CaOsAsF (P4/nmm) by DFT (r2SCAN) -> phonon-limited resistivity at 300 K along the best direction in r2SCAN 24.69 μΩ cm, ratio of the highest to the lowest resistivity by direction in r2SCAN 465.91, phonon-limited resistivity at 77 K by Ziman's formula in r2SCAN 6.91 μΩ cm, rise of the phonon-limited resistivity with temperature at 300 K in r2SCAN 0.353 % per K, Drude lifetime of the electrons at 300 K 16.4 fs, plasma energy in r2SCAN 2.84 eV
cubic perovskite CaNiH3 by DFT (r2SCAN) -> phonon-limited resistivity at 300 K along the best direction in r2SCAN 2.64 μΩ cm
LaPdPb (P-62m) by DFT (r2SCAN) -> phonon-limited resistivity at 300 K along the best direction in r2SCAN 38.71 μΩ cm
Pt2Be2Si (P3m1) by DFT (r2SCAN) -> phonon-limited resistivity at 300 K along the best direction in r2SCAN 14.09 μΩ cm, ratio of the highest to the lowest resistivity by direction in r2SCAN 1.41, phonon-limited resistivity at 77 K by Ziman's formula in r2SCAN 2.67 μΩ cm, rise of the phonon-limited resistivity with temperature at 300 K 0.38 % per K, Drude lifetime of the electrons at 300 K in r2SCAN 6.9 fs, plasma energy in r2SCAN 6.73 eV